DFT results

Formula & Case & Theory & Maximum displacement magnitude among slab atoms when the SiHO has just cleared the surface [Å] \\
\hline
Si0.5Ge0.5(100)-(2×1) with one H per dimer atom plus 1.6 additional O per nm² & recoil ejection of SiHO from the surface, outward-normal kick to the whole SiHO group incl. shared ligands, 2 Si-Ge and 1 O-Si bonds to the surface, Si 1.36 Å below the highest atom, 1.22 nm² cell, 0 K, one trajectory, 10.34 eV recoil & r2SCAN molecular dynamics & 0.58 \\